First-principles data

compound; system; theory; remark; result
amorphous In-Ga-Zn-O (In:Ga:Zn = 1:3:6); Ga atom (bonded to 4 O at 1.80 to 1.87 Å) (the highest in coupling of 4 such), sample 3, generated by quenching, no defect introduced; r²SCAN; "such values missed their lab check; a learned potential made the glass"; "⁷¹Ga quadrupole coupling constant (C_Q) 19.4 MHz; quadrupole asymmetry parameter η 0.16"
gas-phase proton-transfer reaction MoF6 + HCOOH → Mo(HCOO)F5 + HF; -; ωB97X-D3(BJ); -; "interatomic distance R(Mo-O) of the newly created bond in the first product 1.84 Å; Mayer bond index for the Mo-O bond formed in the first product 1.06; Hirshfeld stockholder charge on the first product's molybdenum atom 1.12 e; newly formed H–F bond distance in product 2 0.93 Å; BO_Mayer(H–F) of the new bond in product 2 0.97"
amorphous In-Ga-Zn oxide (In:Ga:Zn = 2:1:1); "O atom (bonded to 3 In and 1 Zn; 2.94 Å from the defect) at an O vacancy holding one H (charge -1; as H on metal; the missing O was bonded to 3 In and 1 Zn; nearest metals In at 2.0 Å, In at 2.1 Å, Zn at 2.3 Å, In at 2.5 Å and Zn at 3.3 Å)"; LAK on r2SCAN geometries; "such values missed their lab check; a learned potential made the glass; it may ionize in a larger cell; metals trap two of the electrons, and in HSE06 such forms are almost never as stable as charge +1; includes a lasting rearrangement of the glass"; ¹⁷O C_Q -2.03 MHz
H-passivated 4H-SiC(000-1); reaction SiHCl(g) + H* → SiH2Cl* (insertion in a surface bond) at a surface C atom, surface cell area 0.98 nm²; ωB97M-V//r2SCAN+rVV10 with a CCSD(T) cluster correction; not checked against measurements; "adsorption energy before reaction, E(adsorbed) − E(separated) -0.32 eV; reaction energy with the separated reactants as the zero of energy, to the product -2.55 eV"
Si2H6(a) + Cl(a) → SiH3SiH2(a) + HCl(a) on C54 TiSi2(111) (Si-terminated); -; harmonic transition-state theory on RPBE//rev-vdW-DF2; only an estimate, as no saddle converged; "log10 of the forward rate constant in site⁻¹ s⁻¹ at 200 °C and unit coverages 1.1; log10 of the forward rate constant in site⁻¹ s⁻¹ at 300 °C and unit coverages 3.2; log10 of the forward rate constant in site⁻¹ s⁻¹ at 400 °C and unit coverages 4.6; log10 of the reverse rate coefficient in s⁻¹ per surface site at 300 °C, for unit coverages of the reacting species 6.4"
cuprite (Cu2O); In interstitial migration, path: the lowest for long-range travel, charge +1; HSE; "a rival form or path lies close; not checked against measurements"; "lowest principal value of the elastic dipole difference, saddle point minus orientation-averaged ground state (positive = expansive) -9.2 eV; intermediate principal component of the activation elastic dipole, saddle point minus orientation-averaged ground state (positive if it expands the crystal) -8.9 eV; highest principal value of the activation elastic dipole tensor (saddle point minus orientation-averaged ground state, positive for expansion) -3.1 eV"
oxidative attack of CH3C(O)OOH on the Ge–H bond of the SiGe model cluster GeH(SiH3)F-H in aqueous solution; 3 extra explicit H2O, [etchant] = 1 M, multistep oxidation pathway; ωB97M-V/SMD//B3LYP-D4; "this method missed its lab check; probably too high, as this functional overestimates saddles with a long O-O bond"; Gibbs energy of the second transition state relative to the separated reactants (Ge-O forms, H-O forms, Ge-H breaks and O-O breaks, 25 °C) 130.1 kJ/mol
unsupported 10-cation-layer slab model of the rutile (P42/mnm) TiO2 (001) surface; bare slab subjected to a biaxial strain of +2%; r2SCAN+rVV10; not checked against measurements; "interlayer separation Δz between cation planes 7 and 8 (plane 1 on the higher-vacuum-level side) 1.032 Å; interlayer separation Δz between cation planes 8 and 9 (plane 1 on the higher-vacuum-level side) 2.039 Å; interlayer separation Δz between cation planes 9 and 10 (plane 1 on the higher-vacuum-level side) 0.805 Å"
an 8-layer stack of MoSe2 in AbA BcB CaC AbA BcB CaC AbA BcB stacking; sites lettered from the bottom, anions in capitals; LDA; not checked against measurements; "interlayer distance between the facing atomic planes of layers 1 and 2 from the bottom 3.041 Å; interlayer distance between the facing atomic planes of layers 2 and 3 from the bottom 3.046 Å; interlayer distance between the facing atomic planes of layers 3 and 4 from the bottom 3.046 Å; interlayer distance between the facing atomic planes of layers 4 and 5 from the bottom 3.046 Å; interlayer distance between the facing atomic planes of layers 5 and 6 from the bottom 3.046 Å; interlayer distance between the facing atomic planes of layers 6 and 7 from the bottom 3.046 Å"
a shorted capacitor of polar (Pca21) Hf0.5Zr0.5O2 (111) between Ru(0001) electrodes; 6 cation planes thick, ordered alloy, hcp Ru strained to fit the film, abrupt single-domain model, polarization counted from cubic fluorite, with 1/2 O added and 1/2 H added for each outermost cation at its top interface, polarized away from the top interface, at the interface that the polarization points away from; r2SCAN+rVV10; not checked against measurements; "number of contacts from film H to electrode Ru, normalized by interface area 6.6 per nm²; shortest distance from a film hydrogen atom to an electrode ruthenium atom 1.72 Å; average H(film)–Ru(electrode) contact distance 1.91 Å; number of contacts from film O to electrode Ru, normalized by interface area 17.7 per nm²; shortest distance from a film oxygen atom to an electrode ruthenium atom 1.99 Å; average O(film)–Ru(electrode) contact distance 2.13 Å"
CH3C(C)C(CH2)CH3(ads) → CH3C(C)C(CH)CH3(ads) + H(ads) on the Ru(0001) surface; -; harmonic transition-state theory on optB88-vdW//rev-vdW-DF2; the same calculation in rev-vdW-DF2 missed its lab check on barriers; "200 °C forward rate constant, log10(k/s⁻¹) 11.3; 300 °C forward rate constant, log10(k/s⁻¹) 11.6; 400 °C forward rate constant, log10(k/s⁻¹) 11.9; log10 of the reverse rate coefficient in s⁻¹ per surface site at 300 °C, for unit coverages of the reacting species 6.3"
MoH2(EtCp) adsorbed on Mo(110); -; rev-vdW-DF2; -; "net charge of the adsorbed species by Bader analysis -0.58 e; work function shift on adsorption at 1 adsorbate per 1.12 nm² -0.68 eV; largest harmonic frequency of the adsorbed species 3151 cm-1"